First-principles data

DFT (r2SCAN) predicts that a neutral vacancy on the C sublattice (next to 4 Nb and 2 Ta) in TiNb<sub>2</sub>TaC<sub>4</sub> [No. 123] (calculated in a cell of 32 atoms) has a density of states within about 0.4 eV of the Fermi level of 0.316 states/eV per atom.